DFT results

[hybrid DFT (HSE06)] RbPbF3 (R-3): cell volume per atom = 22.4 Å3/atom
[a fit to the RPA's screening (on r2SCAN's bands)] hexagonal potassium phosphide (K3P) (P63/mmc): screening wave vector = 1.04 Å⁻¹
[hybrid DFT (HSE06)] tetragonal La2Se4Sr (I-42d): calculated energy band gap = 2.67 eV
[hybrid DFT (HSE06)] tetragonal gold(I) bromide (AuBr) (P42/ncm): calculated energy band gap = 2.50 eV
[r2SCAN+U] triclinic Br4FeK2 (P-1): ΔEf = -1.50 eV per atom
[hybrid DFT (HSE06)] orthorhombic CsFeMgTe3 (Cmcm): ΔEf = -0.78 eV per atom
[DFT-PBE] cubic Ca3Ir4Si4 (I-43m): ρ = 7.98 g cm⁻³, decomposition energy ΔEd (compound minus competing phases) = -13 meV/atom, atomization energy per atom = 5.71 eV per atom, electronic density of states at the Fermi level N(EF) = 0.49 per eV per atom
[DFT (r2SCAN)] rhombohedral F6FeTc (R-3): bulk modulus B = 27 GPa